| Formula | Case | Theory | Remark | Ag 3d core-level binding energy shift relative to substitutional Ag on the Zn site in charge state -1 [eV] | Initial-state contribution to the Ag 3d core-level shift relative to substitutional Ag on the Zn site in charge state -1 [eV] | Core-hole screening contribution to the Ag 3d binding-energy shift with respect to substitutional Ag_Zn with charge -1 [eV] |
|---|---|---|---|---|---|---|
| zinc-blende ZnS | Ag–vacancy defect pair (AgZn–VS), charge +1, atom: Ag with 3 S at 2.42 Å, part of the defect | r²SCAN ΔSCF | such values missed their lab check, which had only other elements | 1.31 | 1.19 | 0.12 |